First-principles data

Within PBEsol, La2PtZn (Amm2, #38) is found to have a mean atomic volume of 25 Å³ per atom.